Computed values

crystal, space group, theory, valence-band spin splitting [meV], spin-splitting parameter α of the valence band [eV Å], spin splitting of the conduction band [meV], conduction-band spin-splitting coefficient α [eV Å]
C14H15N3, P-1, r²SCAN + spin-orbit coupling, 0.00, 0.00, 0.00, 0.00